DFT results

Within r2SCAN+rVV10, the reaction N-SiH2Cl* + N → N-SiHCl* + NH (hydrogen abstraction by a radical; following N-H* + SiH2Cl2 → N-SiH2Cl* + HCl; the grafted Si is bonded to one NH of the surface) on β-Si3N4(0001) slab with 6.0 NH2 and 6.0 NH surface sites per nm² (1.50 nm² cell) is found to have a zero-point correction to the barrier height measured from the adsorbed reactants of -0.12 eV, a ZPE correction to the TS energy (relative to separated reactants) of -0.11 eV and a ZPE correction to the reaction energy from separated reactants to separated products of -0.06 eV.

Within r2SCAN+rVV10, the reaction Ge-H* + Hf(NEtMe)4 → Ge-NEtMe* + HfH(NEtMe)3 (ligand's swap with surface hydrogen) on Ge(100)-2×1 with both atoms of every dimer capped by a single H (1.28 nm² cell) (remark: crowded by its periodic images) is found to have a ΔZPE‡ (transition state minus adsorbed state) of -0.03 eV and a ZPE correction to the transition state energy, referenced to the separated reactants of -0.02 eV.